First-principles data

B2GP-PLYP-D3(BJ)//ωB97X-D3(BJ) predicts that gaseous AuMe(PMe3) (name: methyl(trimethylphosphine)gold) (remark: not checked against measurements) has a vertical ionization energy of 8.21 eV and an adiabatic ionization energy of 7.73 eV.
RPBE gives Ge migration along the Σ5 (310)[001] symmetric tilt grain boundary in fcc Au (remark: the same calculation in r2SCAN missed its lab check; may depend on the cell's width) a segregation energy from its most stable site in bulk Au (negative if bound) of -0.46 eV.
RPBE//rev-vdW-DF2 predicts that an adlayer of Cp on Co/Si-terminated CoSi(100) (1.56 nm² cell) (remark: not checked against measurements) has a mean formation energy per adsorbate (0.6 per nm², against CH4(g) and H2(g)) of 6.36 eV, a mean formation energy per adsorbate (1.3 per nm², against CH4(g) and H2(g)) of 6.37 eV, a mean formation energy per adsorbate (1.9 per nm², against CH4(g) and H2(g)) of 6.42 eV, a mean formation energy per adsorbate (2.6 per nm², against CH4(g) and H2(g)) of 6.46 eV, a mean formation energy per adsorbate (3.8 per nm², against CH4(g) and H2(g)) of 7.03 eV and a mean formation energy per adsorbate (4.5 per nm², against CH4(g) and H2(g)) of 7.33 eV.
DD-PBE0 on HSE06 geometries gives N replacing O (NO) in rutile GeO2 (charge 0, spin 1/2, about C2v symmetry, nucleus: Ge with 5 O at 1.86 to 1.92 Å and 1 N at 1.91 Å, 1.91 Å from the atom with the most spin, mean of 2 alike) a quadrupole coupling eQVzz/h of ⁷³Ge of 33.6 MHz and a net spin on the atom (in its Voronoi cell) of -0.006 electrons.